Simulation summary

compound & theory & remark & result \\
\hline
amorphous Ti68La32 oxide & r²SCAN+rVV10 & a learned potential made the glass & constant-volume specific heat (harmonic approximation, 100 K) 0.203 J/(g K); constant-volume specific heat (harmonic approximation, 150 K) 0.312 J/(g K); constant-volume specific heat (harmonic approximation, 200 K) 0.396 J/(g K); constant-volume specific heat (harmonic approximation, 250 K) 0.458 J/(g K); constant-volume specific heat (harmonic approximation, 300 K) 0.504 J/(g K); constant-volume specific heat (harmonic approximation, 400 K) 0.561 J/(g K) \\
melt-quenched amorphous aluminum magnesium silicon boron oxynitride (Mg/(Al+Mg+Si+B) = 0.23, Si/(Al+Mg+Si+B) = 0.18, B/(Al+Mg+Si+B) = 0.16, N/(N+O) = 0.47) & r²SCAN+rVV10 & a learned potential made the glass & vL 8.20 km s⁻¹; vT 4.53 km s⁻¹ \\